Calculated properties

[r2SCAN on HSE06 geometries] wurtzite aluminum nitride, defect pair of Zr at the Al position and Ca at the Al position (ZrAl–CaAl), charge +1, spin 1/2, about C1 symmetry, nucleus: Al with 4 N at 1.85 to 1.90 Å, 1.9 Å from the atom with the most spin, the higher in isotropic coupling's size of 2 such (remark: the isotropic part lacks core polarization): ²⁷Al isotropic hyperfine coupling constant = -26.5 MHz, axial part b of the aluminum-27 hyperfine interaction (A∥ = A_iso + 2b) = 0.54 MHz
[HSE06 hybrid DFT] θ-alumina [C2/m, No. 12], defect pair of an Al vacancy defect and Hf at the Al position (VAl–HfAl), charge +1, spin 3/2, on the Al site with 4 O at a mean 1.77 Å and the Al site with 4 O at a mean 1.77 Å, about Cs symmetry, nucleus: Al with 6 O at 1.87 to 2.00 Å, 1.89 Å from the atom with the most spin, mean of 2 alike (remark: the ground state is unsure; the isotropic part lacks core polarization): ²⁷Al isotropic hyperfine coupling constant = -7.41 MHz, axial part b of the aluminum-27 hyperfine interaction (A∥ = A_iso + 2b) = 0.37 MHz